- SnCu₂S₃(0 1 0) surface [Imm2, orthorhombic], film 22.8 angstroms in thickness: DFT-HSE06 (remark: doubtful: it includes the strain energy of another functional's geometry) specific surface energy 0.25 J/m^2